Calculated properties

An In_Ta center in 211 MAX phase Ta2AlC (1-in-16 replacement) was studied in DFT-r2SCAN, where its density of states within about 0.4 eV of the Fermi level equals 0.281 states/eV per atom.